Calculated properties

Q: What does r2SCAN+rVV10//rev-vdW-DF2 give for the reaction Co(CH2CHCH2)(CO)3* + H* → Co(CO)3* + CH3CHCH2* on Co/Si-terminated CoSi2(110) (remark: this method puts whole depositions too far uphill; an adsorbed state has a lower form, perhaps behind a barrier)?
A: The ΔE_rxn (species adsorbed separately) is -3.23 eV.

Task: estimate the RPBE//r2SCAN+rVV10 result for the reaction NH3(g) + CH3* → NH2* + CH4(g) (exchange with a surface group; the molecule's H atom bonds to the surface group's C atom, and the rest of the molecule stays on the surface) at a surface Ga atom on otherwise unpassivated Al0.25Ga0.75N(10-10) surface (neighbouring N capped by H, 1.29 nm² simulation cell) (remark: not checked against measurements; a higher saddle may lie on the way; one random arrangement of the alloy; the barrier may be largely the molecule's release from another site; the saddle covers only a later part of the step; the saddle covers only part of the step).
Answer: reverse barrier from the adsorbed products 0.74 eV

Task: estimate the PBEsol result for an adsorbed Al monomer on the clean (0001) surface of beta-Si3N4 (remark: the same calculation in r2SCAN+rVV10 missed its lab check on barriers; it lies within the top layers, so is no ordinary adatom; the program warned about an electronic state; the surface is metastable, as it has a lower form).
Answer: lowest hopping diffusion barrier 1.560 eV

Task: estimate the r2SCAN+rVV10//rev-vdW-DF2 result for N2O* → NO* + N* on Mo(110) precovered with 4.5 N(CH3)2/nm² (lateral cell area: 1.12 nm²) (remark: the same calculation in rev-vdW-DF2 missed its lab check on clean surfaces' barriers; an adsorbed state may be short-lived; it may split as it lands; the layer rearranges into a higher form than its reference, and a lower one may exist; no saddle, as the path falls straight to the products).
Answer: maximum energy along the proposed reaction path, relative to the adsorbed reactant 0.41 eV

Q: What does HSE06 give for Al on Si's site next to interstitial Na in alpha-quartz SiO2 (space group P3221) (charge -1, spin 1/2, about C1 symmetry, nucleus: Al with 4 O at 1.71 to 1.78 Å, part of the defect, 3.24 Å from the atom with the most spin) (remark: this charge is never the stable one; the isotropic part lacks core polarization)?
A: The aluminum-27 A-tensor principal value closest to zero is 0.69 MHz, the intermediate-magnitude principal component of A(²⁷Al) is 1.24 MHz and the largest-magnitude principal component of A(²⁷Al) is 1.76 MHz.

Q: What does PBEsol on HSE06 geometries give for a chromium-for-lanthanum substitution in A-La2O3 (charge -1, spin 2, about C1 symmetry, nucleus: Cr with 4 O at 2.00 to 2.11 Å, part of the defect and with the most spin) (remark: not checked against measurements)?
A: The ⁵³Cr quadrupolar coupling constant C_Q is -20.5 MHz.

Task: estimate the HISS result for an osmium-for-aluminum substitution in wurtzite AlN (μ_tot(q = +2) = 1 μB, μ_tot(q = +1) = 0 μB) (remark: such values missed their lab check).
Answer: ΔE_rel at q = +2, initial geometry q = +1 0.72 eV, electron–phonon coupling strength (Huang–Rhys factor) in charge state +2, from the geometry of charge state +1 14, ħω_eff, charge state q = +2, along the +2/+1 configuration coordinate 44 meV, ΔE_rel at q = +1, initial geometry q = +2 0.74 eV, electron–phonon coupling strength (Huang–Rhys factor) in charge state +1, from the geometry of charge state +2 14 and ħω_eff, charge state q = +1, along the +2/+1 configuration coordinate 45 meV

Task: estimate the r²SCAN result for a Ga atom (bonded to 5 O; to 4 O without the defect; 3.25 Å from the defect) at an O vacancy with one H 3.6 Å away (charge -1; as H on metal; the missing O was bonded to 2 In and 1 Zn; the metals nearest to the vacant site are Zn at 1.4 Å, Ga at 1.5 Å, In at 2.4 Å, Zn at 2.9 Å and Zn at 3.5 Å) in a-InGaZnO4 obtained at a quenching rate of 3 K ps⁻¹ (remark: such values missed their lab check; a learned potential made the glass; metals trap two of the electrons, and in HSE06 such forms are almost never as stable as charge +1).
Answer: ⁷¹Ga quadrupole coupling constant (C_Q) 12.2 MHz and asymmetry η_Q of the quadrupole coupling tensor 0.68

Q: What does r2SCAN+rVV10 on r2SCAN geometries give for the recoil ejection of C from the surface of diamond(111), with one H on each top C atom (outward normal recoil of C (4 C-C surface bonds, depth 1.59 Å below the top atom), cell area 0.88 nm², 0 K) (remark: the same calculation in r2SCAN missed its lab check on differences between elements' cohesive energies)?
A: The unrelaxed binding energy of C (cost of removal as a neutral atom, all atoms fixed) is 15.32 eV.

Task: estimate the rev-vdW-DF2 result for Rh(acac)(cod) adsorbed on Rh(111) precovered with 11.4 Al per nm² (1.57 nm² cell, acac: acetylacetonate, cod: 1,5-cyclooctadiene) (remark: this method missed its lab check on clean surfaces; a bond is so stretched that an adsorbate may be little more than its pieces; the layer has a lower arrangement that the search missed; the search may have missed a lower arrangement of the layer; it binds differently on the clean surface).
Answer: E_ads − E_ads(clean surface), positive if weaker -1.47 eV

Q: What does PBEsol give for Zr migration along the Σ5 (310)[001] symmetric tilt grain boundary in fcc Cu (remark: the same calculation in r2SCAN missed its lab check; may depend on the cell's width)?
A: The activation energy Q for diffusion parallel to [001], incl. any defect formation is 2.26 eV, the activation energy in the easiest direction minus the bulk value is 0.59 eV and the ΔQ + E_seg for the direction of lowest activation energy, with ΔQ = Q_gb − Q_bulk is -1.10 eV.

Task: estimate the PBEsol on r2SCAN geometries result for an excess Ge atom in non-crystalline Si4O5N2 (total charge 0, sample mean over the set of cells) (remark: not checked against measurements; a learned potential made the glass).
Answer: E_m (10 Å, from lowest-energy site) 3.04 eV

Q: What does r²SCAN give for an O atom (bonded to 2 In and 1 Ga; 2.88 Å from the defect) at an O vacancy holding one H (charge -1; as H on metal; the missing O was bonded to 3 Ga; nearest metals Ga at 1.8 Å, Ga at 1.8 Å, Ga at 2.0 Å, Ga at 3.3 Å and Ga at 3.6 Å) in amorphous In-Ga oxide (In:Ga = 1:5) (remark: such values missed their lab check; a learned potential made the glass; metals trap two of the electrons, and in HSE06 such forms are almost never as stable as charge +1)?
A: The oxygen-17 quadrupolar coupling C_Q is 4.29 MHz and the asymmetry η_Q of the quadrupole coupling tensor is 0.49.

Q: What does RPBE//rev-vdW-DF2 give for Si2H6(ads) → SiH3SiH2(ads) + H(ads) on iPr-amd-precovered (1.3 nm⁻²) Co/Si-terminated CoSi(100) (1.56 nm² cell, iPr-amd: N,N'-diisopropylacetamidinate)?
A: The E_TS − E(separately adsorbed products) is 1.02 eV and the saddle-point energy with respect to the gaseous reactant is -0.30 eV.

Q: What does DD-PBE0 on HSE06 geometries give for a complex of a gallium-for-silicon substitution and a silicon vacancy in zinc-blende SiGe (an ordered alloy, charge 0, spin 1/2, about C1 symmetry, nucleus: Ge with 3 Si at 2.40 to 2.41 Å, with the most spin) (remark: the isotropic part lacks core polarization)?
A: The isotropic component of the germanium-73 hyperfine tensor is -109 MHz and the anisotropic ⁷³Ge hyperfine coupling constant b (A∥ = a + 2b) is -15.3 MHz.

Task: estimate the B3LYP-D4/C-PCM result for the transition state in the aqueous cleavage of the Si-H bond of Si(GeH3)3-H (a cluster model of SiGe) by water (helped by H3PO4) (3 further explicit waters, etchant at 1 mol/L, direct path with no adduct; at this point: Si-O forms, Si-H breaks and 4 H transfers).
Answer: Si(central)–H(leaving) bond length 1.749 Å, abs(ν_imag) 839 cm^-1, interatomic distance r(Si-O) for the developing bond 2.025 Å and forming bond–leaving group bond angle 177 degrees

Task: estimate the PBEsol result for Al,V co-doped antipolar orthorhombic Pbca ZrO2 with 6.25% Al and 6.25% V on the cation sites (stress-free, Zr28Al2V2O64 SQS supercell, one configuration) (remark: not checked against measurements).
Answer: calculated band gap (counting any defect levels) 1.75 eV

Task: estimate the optB88-vdW on rev-vdW-DF2 geometries result for an ordered monolayer of the carboxylic acid C12H25NO2 (R-COOH → RCOO* + ½ H2, R = 11-aminoundecyl) on bare (110) surface of RuAl (3.99 × 10¹⁴ molecules/cm², 1 per cell) (remark: this kind of calculation missed its lab check; r2SCAN+rVV10's magnetism here may be an artefact; such changes were mostly too negative; noisy by about 0.05 eV).
Answer: work function change upon coating -2.21 eV

Q: What does LAK on r2SCAN geometries give for a Zn atom (bonded to 4 O; 2.77 Å from the defect) at an O vacancy with one H 3.9 Å away (charge -1; as H on metal; the missing O was bonded to 1 Ga and 3 Zn; the metals nearest to the vacant site are Ga at 1.6 Å, Zn at 1.6 Å, Ga at 2.0 Å, Ga at 3.2 Å and Ga at 3.3 Å) in amorphous phase of In-Ga-Zn-O with 1:3:2 cation stoichiometry (remark: such values missed their lab check; a learned potential made the glass; it may ionize in a larger cell; metals trap two of the electrons, and in HSE06 such forms are almost never as stable as charge +1)?
A: The electric quadrupole interaction constant C_Q(⁶⁷Zn) is -22.2 MHz.

Task: estimate the HISS result for interstitial C in monoclinic ZrO2 (space group P21/c) (net spin 1 μB at charge -1 and 0 μB at charge -2, in a metastable form at charge -2) (remark: one charge is never the lowest (negative U)).
Answer: mass-weighted displacement ΔQ between charge states -1 and -2 2.19 amu^½ Å and largest atom displacement on changing charge state, -1/-2 0.15 Å

Q: What does ωB97M-V//ωB97X-D3(BJ) give for the gas-phase adduct of Ta(CH3)3Cl2 with N2H4 preceding protonolysis to Ta(NH2NH)(CH3)3Cl and HCl (spin multiplicity 1) (remark: not checked against measurements)?
A: The ΔH(298 K) relative to separated reactants is -65.1 kJ mol⁻¹.

Q: What does PBEsol on HSE06 geometries give for a complex of a chlorine-for-oxygen substitution and an yttrium-for-aluminum substitution in alpha-Al2O3 (charge +2, spin 1/2, about C1 symmetry, nucleus: O with 3 Al at 1.87 to 2.00 Å, with the most spin)?
A: The ¹⁷O isotropic hyperfine coupling constant is -23.0 MHz, the ¹⁷O dipolar hyperfine coupling T (A∥ = a_iso + 2T) is -77.9 MHz, the ¹⁷O NQCC is -7.32 MHz and the site spin magnetisation (Voronoi-cell integration) is 0.489 electrons.

Q: What does RPBE on r2SCAN geometries give for an antimony-for-aluminum substitution in ScAl intermetallic (space group Pm-3m) (rich limits from the elemental reference phases or the onset of spontaneous vacancy formation, neglecting secondary compound phases) (remark: not checked against measurements)?
A: The Sb impurity formation energy in the Sc-rich limit, referenced to bulk Sb is -0.55 eV and the Sb impurity formation energy in the Al-rich limit, referenced to bulk Sb is 0.31 eV.

Q: What does r2SCAN+rVV10 give for an N atom (bonded to N and O) of intact adsorbed N2O on F/a-HfO2 at 6.7 F atoms nm⁻² (0.84 nm⁻² coverage) (remark: one small patch, and a learned potential made the glass; the surface is metastable, as it has a lower form)?
A: The nitrogen–nitrogen bond length is 1.12 Å, the bond distance R(N–O) is 1.19 Å and the height along the surface normal, measured from the adsorbate-free slab's topmost heavy atom is 0.4 Å.

Task: estimate the binary-encounter-Bethe (BEB) theory on G0W0 levels//ωB97X-D3(BJ) result for gaseous ZnMe(NC4H8) (name: methyl(pyrrolidino)zinc) (remark: not checked against measurements).
Answer: ⟨σ_ion v⟩ for Maxwellian electrons at kT_e = 2 eV 7.1e-16 m³/s, ⟨σ_ion v⟩ for Maxwellian electrons at kT_e = 3 eV 4.7e-15 m³/s, ⟨σ_ion v⟩ for Maxwellian electrons at kT_e = 5 eV 2.8e-14 m³/s and ⟨σ_ion v⟩ for Maxwellian electrons at kT_e = 10 eV 1.4e-13 m³/s

Task: estimate the r²SCAN result for W substituting for Al at the coincidence interface of RuAl(110) with Ta-terminated WC-type TaN(0001) (one solute atom per 1.51 nm², matched at 6:10 surface cells, rotated by 24.7°, TaN strained by 1.6% and -0.5%) (remark: not checked against measurements; an idealized interface, with no sites tried inside the TaN; its electronic state is unsure; the host has moments that may be an artifact; the conductor would break within itself first).
Answer: fracture-surface segregation energy of a substitutional solute relative to bulk RuAl, solute on the RuAl side (negative if bound) -0.12 eV

Q: What does r2SCAN+rVV10 give for a surface Ir atom (bonded to 9 Ir, and to Cl of the adsorbate; 1.2 Å below the adsorbate-free surface's top heavy atom) beside intact adsorbed GeCl4 on Ir(111), with a quarter layer of O in fcc hollows (2×2) (coverage 0.98 per nm²) (remark: at best metastable, as a reacted form is lower)?
A: The length of the shortest iridium–iridium bond is 2.70 Å, the length of the longest iridium–iridium bond is 2.75 Å and the substrate–adsorbate bond distance d(Ir–Cl) is 2.40 Å.

Task: estimate the LDA result for Zn/Hf co-substituted AlN in the layered hexagonal phase, kept flat, with cation-site fractions of 16.7% and 16.7%, respectively (+1% biaxial strain relative to the wurtzite phase's (0001) plane, one Al32Zn8Hf8N48 SQS cell) (remark: not checked against measurements).
Answer: a lattice parameter 3.225 Å and lattice constant c 4.497 Å

Q: What does one-shot HSE06 on r2SCAN+rVV10 orbitals and geometries give for an M-phase (P21/c) ZrO2 (-111) film with 6 layers of metal ions and vacuum on both sides (without passivation, 1 Hf_Zr per 44 Å² cell, dopants in the slab's central layers) (remark: not checked against measurements; the k-mesh can miss a band edge)?
A: The E_vac − E_VBM at the surface with the higher E_vac is 7.60 eV, the ionisation energy I measured to the lower of the slab's two vacuum levels is 7.57 eV, the electron affinity (E_vac − E_C), higher-E_vac face is 2.49 eV, the electron affinity of the surface with the lower vacuum level is 2.47 eV and the calculated band gap (counting any surface states) is 5.11 eV.

Q: What does RPBE-D3(0) on r2SCAN+rVV10 geometries give for one Br atom on free-standing monolayer h-BN with a single B vacancy whose 3 rim atoms are replaced by O (remark: r2SCAN+rVV10 missed the one such barrier measured; bonds of the sheet break open; partly strain, at r2SCAN+rVV10's lattice constant)?
A: The transition-state energy for permeation relative to the free atom is 4.22 eV, the through-sheet TS energy relative to ½ Br2 is 5.34 eV and the saddle-point energy for passage through the sheet, relative to the pristine-sheet adatom is 4.70 eV.

Task: estimate the HSE06 on r2SCAN geometries result for a Ga atom (bonded to 5 O; to 4 O without the defect; 3.83 Å from the defect) at interstitial H (charge -1; as a hydroxyl; nearest metals Ga at 2.4 Å, Ga at 2.5 Å, Ga at 2.7 Å, Ga at 2.7 Å and Ga at 2.8 Å) in Ga2O3 with an amorphous structure (remark: such values missed their lab check; a learned potential made the glass; metals trap two of the electrons).
Answer: ⁷¹Ga quadrupole coupling constant (C_Q) -19.5 MHz

Task: estimate the HSE06 result for a complex of a magnesium-for-gallium substitution and an interstitial hydrogen atom in zinc-blende GaAs (space group F-43m) (charge -1, spin 1/2, about Cs symmetry, nucleus: Mg with 1 H at 2.08 Å and 4 As at 2.53 to 2.58 Å, part of the defect, 2.08 Å from the atom with the most spin) (remark: this charge is never the stable one; not fully relaxed).
Answer: ²⁵Mg quadrupolar coupling constant C_Q 4.38 MHz, asymmetry of the EFG tensor 0.16, site spin magnetisation (Voronoi-cell integration) 0.030 electrons, s-projected spin magnetization within the atom's PAW sphere 0.001 electrons and atomic d spin population ρ_d (PAW sphere) 0.003 electrons